Calculated properties

| Compound | Space group | System | Method | Remark | Highest optical phonon frequency at Γ [1/cm] |
|---|---|---|---|---|---|
| MgCdGe₂P₃As | P1, #1 | +1.5% strain applied along the [010] axis | r2SCAN meta-GGA | without LO-TO splitting | 376 |
| Na₄Au₂PSb | Amm2, #38 | - | DFT (PBEsol) | without LO-TO splitting | 319 |
| lead scandium ruthenium oxide PbSc₂RuO₆ | R3, #146 | +2% (0001) biaxial strain | r2SCAN meta-GGA | without LO-TO splitting | 614 |
| indium gallium aluminum phosphide In₂GaAlP₄ | P3m1, #156 | at 4 gigapascals | DFT (PBEsol) | without LO-TO splitting | 457 |
| intermetallic IrNiCu | P3m1, #156 | - | DFT (PBEsol) | without LO-TO splitting | 275 |
| Cd₅SSe₃Te | R3m, #160 | at 8 gigapascals | Stillinger-Weber (force field) | without LO-TO splitting | 390 |
| HgIn4Bi4Se | R3m | - | r2SCAN meta-GGA | without LO-TO splitting | 194 |
| In3NAs2 | P3m1 | - | DFT-LDA | without LO-TO splitting | 497 |